Compound  Space group  Theory  Formation energy per atom [eV atom⁻¹]
monoclinic WOsPt  P2$_{1}$/m, #11  r²SCAN  -0.15